First-principles data

[GGA-PBEsol] La3CeCo2Ni2N2 in Fmmm, #69: density of states within about 0.4 eV of the Fermi energy = 1.438 states/eV per atom, spin polarization ratio near the Fermi energy = 23.22 %, largest on-site spin moment = 0.400 μB
[r²SCAN] Pd3In in Pm-3m, Pt substituting for In, 12.5% Pt: density of states within about 0.4 eV of the Fermi energy = 0.780 states/eV per atom
[r²SCAN+SOC] CaLa6Te8 in I4/mmm, #139, neutral Vac_{La}, 30-atom cell (remark: doubtful): density of states within about 0.4 eV of the Fermi energy = 0.328 states/eV per atom
[LDA] Pd4AuAl in C2/m: density of states within about 0.4 eV of the Fermi energy = 0.563 states/eV per atom